CdZnTe2 in P3m1, +1.5% uniaxial strain along [11-20]
functional: PBEsol
mean transverse strain ε_trans: -0.465 %

MgCd4Se5 in I-4m2, No. 119, uniaxially strained by +1% along [110]
functional: PBEsol
mean transverse strain ε_trans: -0.421 %